Q: What does transition-state theory on rev-vdW-DF2//r2SCAN+rVV10 give for the reaction HfCp(NMe2)3 → C11H22HfN3* + H* (by C-H scission; HfCp(NMe2)3 = (cyclopentadienyl)tris(dimethylamido)hafnium) at a full inhibitor layer of benzaldehyde (bound by benzaldehyde → C7H5O* + ½ H2; 2.0 per nm²) on bare W(110) (1.48 nm² cell, gas at 10 Pa) (remark: not checked against measurements; a product has no bond to the surface, and might desorb; an unconfirmed saddle; assumes that the H is carried off; with estimated vibrations)?
A: The log10 of the site-normalized net reaction rate in s⁻¹ at 150 °C, with competing channels neglected is -7.9, the log10 of the site-normalized net reaction rate in s⁻¹ at 250 °C, with competing channels neglected is -7.8 and the log10 of the site-normalized net reaction rate in s⁻¹ at 350 °C, with competing channels neglected is -7.7.

Q: What does transition-state theory on HSE06-D3(BJ)//r2SCAN+rVV10 give for the reaction RuO4 → RuO4* (in which the surface's Si-N bond parts) at a full inhibitor layer of HCOOH (bound by HCOOH + NH2* → CHO2* + NH3; 4.3 per nm²), less one molecule per cell, on amorphous Si3N4 with 4.3 NH2 and 4.3 NH per nm² (1.16 nm² cell, gas at 10 Pa) (remark: not checked against measurements; a higher saddle may lie on the way; from a constrained structure, not a true saddle; its edge-sharing tetrahedra may be unusually reactive; one patch of a glass that a learned potential made; other bonds change too; the product can fall back, so it assumes a further step that takes 1 s; the slab has a lower form; with estimated vibrations)?
A: The log10 of the site-normalized net reaction rate in s⁻¹ at 150 °C, with competing channels neglected is -16.3, the log10 of the site-normalized net reaction rate in s⁻¹ at 250 °C, with competing channels neglected is -13.0 and the log10 of the site-normalized net reaction rate in s⁻¹ at 350 °C, with competing channels neglected is -10.8.